DFT results

## B3P2Sb (Imm2, orthorhombic), +1.2% uniaxial strain along [100]
HSE06 hybrid DFT results
computed direct band gap: 1.501 eV

## MgCdZn2Te4 (R3m, rhombohedral)
r2SCAN meta-GGA results
CBM effective mass: 0.13 m_0